{"formula": "cadmium mercury zinc telluride CdHg2Zn3Te6", "sg": "Cm", "case": "neutral Cd_Hg (site 2 of 2), 36-site supercell, all Δμ = 0 relative to the elemental phases", "xc": "r2SCAN", "defect formation energy [eV]": -0.74}
{"formula": "Co9B2Ge4", "sg": "I-42m", "case": "neutral B_i, 30-site supercell, all Δμ = 0 relative to the elemental phases", "xc": "r2SCAN", "defect formation energy [eV]": 0.70}
{"formula": "Fe-langasite Ba3Fe3Si2TaO14", "case": "neutral Fe_i, 46-site supercell, all Δμ = 0 relative to the elemental phases", "xc": "PBEsol", "remark": "not the ground state", "defect formation energy [eV]": 1.39}
{"formula": "Nb-V-Pt compound Nb14VPt", "sg": "P4/mmm", "case": "neutral Vac_Nb (site 3 of 5), 32-site supercell, all Δμ = 0 relative to the elemental phases", "xc": "PBEsol", "defect formation energy [eV]": 2.20}
{"formula": "CoPdGe4", "sg": "R-3m", "case": "neutral Pd-on-Co antisite, 24-atom cell, from the pure elements", "xc": "MACE-MPA-0 (machine-learned potential)", "defect formation energy [eV]": 0.05}
{"formula": "ordered Mg0.375Cd0.375Zn0.25O", "sg": "Amm2", "case": "neutral V_O (next to 2 Mg and 4 Zn), 32-site supercell, all Δμ = 0 relative to the elemental phases", "xc": "MACE-MPA-0 (machine-learned potential)", "defect formation energy [eV]": 4.85}
{"formula": "ordered LiMg0.5Zn0.5N", "sg": "R3m", "case": "neutral Li_Mg, 24-site supercell, all Δμ = 0 relative to the elemental phases", "xc": "PBEsol", "defect formation energy [eV]": 1.51}
{"formula": "ordered Sn0.2Ge0.8S0.4Se0.6", "sg": "R3m", "case": "neutral Se_Sn, 40-site supercell, all Δμ = 0 relative to the elemental phases", "xc": "HSE06", "remark": "doubtful: it includes the strain energy of another functional's geometry", "defect formation energy [eV]": 1.77}